First-principles data

crystal & space group & system & method & average volume per atom [Å³ per atom] \\
\hline
Li$_{2}$SiS$_{3}$ & Cmc2$_{1}$ & - & r2SCAN meta-GGA & 19.6 \\
P-AlTi$_{3}$C & - & spin polarization neglected & r2SCAN meta-GGA & 14.5 \\